formula & symmetry & functional & elastic stiffness constant C$_{13}$ [GPa] & elastic stiffness constant C$_{33}$ [GPa] & elastic stiffness constant C$_{44}$ [GPa] & max. atomic spin moment m$_{s}$ [Bohr magnetons] & ν$_{VRH}$ & longitudinal sound speed in the polycrystalline material [km s⁻¹] \\
\hline
hexagonal scandium manganese germanide ScMnGe & No. 189 & DFT (PBEsol) & 87.52 & 161.9 & 95.67 & 2.221 & 0.239 & 6.080 \\